* Ni(111) on SnO2(100): r2SCAN+rVV10 interface spacing 1.31 angstrom
* Au(111) on Sb2O3(100): r2SCAN+rVV10 interface spacing 2.42 angstrom
* In(101) on rutile-structured SiO2(110): r2SCAN+rVV10 interface spacing 2.40 angstrom
* La(111) on CaO(110): r2SCAN+rVV10 interface spacing 2.43 angstrom
* Pd(001) on LaAlO3(10−14): r2SCAN+rVV10 interface spacing 1.74 angstrom
* Cr(110) on ZrO2(001) (baddeleyite structure): r2SCAN+rVV10 interface spacing 1.48 angstrom
* Ru(0001) on Sr-ended SrSnO3(010): r2SCAN+rVV10 interface spacing 2.42 angstrom
* Os(0001) on Si3N4(0001) (α-silicon nitride structure): r2SCAN+rVV10 interface spacing 1.76 angstrom